Simulation summary

Within r2SCAN, BaAg2Sn2 in I4/mmm is found to have an αa (300 K) of 23.0 ×10⁻⁶ K⁻¹, an αb (300 K) of 23.0 ×10⁻⁶ K⁻¹ and a linear thermal expansion coefficient along the c axis at 300 K of 5.4 ×10⁻⁶ K⁻¹.
alpha-B in R-3m was studied in r2SCAN, where its αa (300 K) equals 3.7 ×10⁻⁶ K⁻¹, its αb (300 K) equals 3.7 ×10⁻⁶ K⁻¹ and its linear thermal expansion coefficient along the c axis at 300 K equals 3.2 ×10⁻⁶ K⁻¹. In experiments on B (phase not stated), the linear thermal expansion coefficient is 5 10⁻⁶/K (273 to 373 K). In experiments on B (β, R-3m), the linear thermal expansion coefficient is 5 10⁻⁶/K (273 to 373 K).
YMn2O5 in Pbam was studied in r²SCAN+U, where its αa (300 K) equals 12.3 ×10⁻⁶ K⁻¹, its αb (300 K) equals 3.3 ×10⁻⁶ K⁻¹ and its linear thermal expansion coefficient along the c axis at 300 K equals 5.4 ×10⁻⁶ K⁻¹.
Y6WO12 in R-3 was studied in r2SCAN, where its αa (300 K) equals 8.8 ×10⁻⁶ K⁻¹, its αb (300 K) equals 8.8 ×10⁻⁶ K⁻¹ and its linear thermal expansion coefficient along the c axis at 300 K equals 6.8 ×10⁻⁶ K⁻¹.
Ba2CrNbO6 in P63/mmc was studied in r²SCAN+U, where its αa (300 K) equals 10.1 ×10⁻⁶ K⁻¹, its αb (300 K) equals 10.1 ×10⁻⁶ K⁻¹ and its linear thermal expansion coefficient along the c axis at 300 K equals 7.9 ×10⁻⁶ K⁻¹.
GaAl7O12 in R-3 was studied in r2SCAN, where its αa (300 K) equals 5.5 ×10⁻⁶ K⁻¹, its αb (300 K) equals 5.5 ×10⁻⁶ K⁻¹ and its linear thermal expansion coefficient along the c axis at 300 K equals 6.3 ×10⁻⁶ K⁻¹.
epsilon-TiO was studied in r²SCAN+U, where its αa (300 K) equals 7.5 ×10⁻⁶ K⁻¹, its αb (300 K) equals 7.5 ×10⁻⁶ K⁻¹ and its linear thermal expansion coefficient along the c axis at 300 K equals 11.7 ×10⁻⁶ K⁻¹. Experiment gives TiO (cubic, Fm-3m) a linear thermal expansion coefficient of 9 10⁻⁶/K. Experiment gives TiO (phase not stated) a linear thermal expansion coefficient of 7.6 10⁻⁶/K.
Within r2SCAN, TbMn2Si2 in I4/mmm is found to have an αa (300 K) of 13.4 ×10⁻⁶ K⁻¹, an αb (300 K) of 13.4 ×10⁻⁶ K⁻¹ and a linear thermal expansion coefficient along the c axis at 300 K of 8.8 ×10⁻⁶ K⁻¹.